Computed values

r2SCAN+rVV10 run on SrZnCl₄ (space group I4₁/a, #88) finished: rms displacement along one axis at 298 K (Sr) = 0.119 Å, rms displacement along one axis at 298 K (Zn) = 0.120 Å, rms displacement along one axis at 298 K (Cl) = 0.139 Å
HSE06 with spin–orbit coupling run on Hg₃SeS₂ (space group Cmc2₁, #36), conduction electrons finished: Seebeck coefficient at 600 K (doping 1e+18 per cm³) = -161 μV/K, Seebeck coefficient at 600 K (doping 1e+19 per cm³) = -78 μV/K
r2SCAN and HSE06 run on Cu4ZnFeGe2S8 (space group Amm2) finished: static dielectric constant = 9
HSE06 with spin–orbit coupling run on ZrSiTe (space group P4/nmm, #129) finished: undoped conductivity over relaxation time (300 K) = 240 ×10¹⁸ per Ω m s, undoped conductivity over relaxation time (600 K) = 240 ×10¹⁸ per Ω m s, undoped conductivity over relaxation time (900 K) = 240 ×10¹⁸ per Ω m s
r2SCAN+U run on ZnSc₂VO₆ (space group P1, #1) (remark: without LO-TO splitting) finished: highest zone-center phonon = 705 cm-1
r2SCAN+U and HSE06 run on SrFe₂(P₂O₇)₂ (space group P1̄, #2) finished: electronic permittivity = 3.03, ionic permittivity = 7.50, refractive index = 1.74, birefringence = 0.056, reflectance below the gap = 0.073, electronic polarisability = 24.8 Å³ per formula unit
HSE06 with spin–orbit coupling run on Ag₂GeO₃ (space group Cmc2₁, #36) finished: undoped conductivity over relaxation time (600 K) = 6.1e-05 ×10¹⁸ per Ω m s, undoped conductivity over relaxation time (900 K) = 0.0057 ×10¹⁸ per Ω m s
DFT (r2SCAN) run on RbAuO (space group I4/mmm, #139) finished: isochoric specific heat at 298 K = 0.223 J/(g K)
r2SCAN with spin–orbit coupling run on Ge2TeSe (space group Pmc21), electrons (remark: The undoped crystal's own electrons and holes change the coefficient by 10 μV/K or more up to 10¹⁹ per cm³ at 600 K and up to 10²⁰ at 900 K, and the second set's often at heavier doping and lower temperature too. Those values, of which some even have their sign reversed, hang on the gap, and on giving electrons and holes the same relaxation time. r2SCAN usually makes a gap too narrow. HSE06 gives these bands a gap of 0.36 eV) finished: highest power factor over relaxation time (with a coefficient of at least 100 microvolt per K, 600 K) = 29 ×10¹⁰ W/(m K² s)
HSE06 with spin–orbit coupling run on Zn₃In₂S₆ (space group P3m1, #156) finished: undoped Seebeck coefficient (600 K) = -363 μV/K, undoped Seebeck coefficient (900 K) = -219 μV/K
r2SCAN+rVV10 and r2SCAN run on Sb₂SeS₂ (space group C2/m, #12) finished: hole Frohlich coupling = 1.23, hole polaron binding = 26 meV, hole polaron mass = 0.59 m_e, mean longitudinal polar phonon = 21 meV
r2SCAN+rVV10 and r2SCAN run on Sr₃AsN (space group Imma, #74) finished: mean longitudinal polar phonon = 33 meV
DFT (r2SCAN) run on Si₃As₄ (space group P4̄3m, #215), 300 K finished: frequency below which heat is carried (50%) = 69 cm-1, frequency below which heat is carried (90%) = 140 cm-1
DFT (r2SCAN) run on ZrS₂ (space group P2₁/m, #11), 300 K finished: frequency below which heat is carried (50%) = 71 cm-1, frequency below which heat is carried (90%) = 158 cm-1
DFT (r2SCAN) run on RbNd₂CuS₄ (space group Cmcm, #63), 300 K finished: frequency below which heat is carried (50%) = 41 cm-1, frequency below which heat is carried (90%) = 93 cm-1
r2SCAN and r2SCAN+rVV10 run on FeC6N6H4 (space group P21/c) finished: highest polar longitudinal frequency = 3232 cm-1